DFT results

CH3NC/Ru(0001)
functional: rev-vdW-DF2
net Bader charge on the adsorbate: -0.53 e
work function change on adsorption (one adsorbate per 1.02 nm²): -0.45 eV
highest harmonic wavenumber of the adsorbate: 3039 cm-1

Ni(C2H5)Cl/Ni(111)
functional: rev-vdW-DF2
net Bader charge on the adsorbate: -0.33 e
work function change on adsorption (one adsorbate per 0.85 nm²): -0.51 eV
highest harmonic wavenumber of the adsorbate: 2978 cm-1

RuO4 on the bare tungsten (110) surface, molecularly adsorbed at 0.88 per nm²
functional: r²SCAN+rVV10
remark: partly dissociated, with a bond stretched by over 18%; at best metastable, as a reacted form is lower in r2SCAN+rVV10
net Bader charge on the adsorbate: -2.69 e
work function change on adsorption: 0.10 eV

N2 adsorbed on a free sheet of graphene, coverage 0.77 per nm², intact
functional: r²SCAN+rVV10
net Bader charge on the adsorbate: -0.01 e
work function change on adsorption: 0.01 eV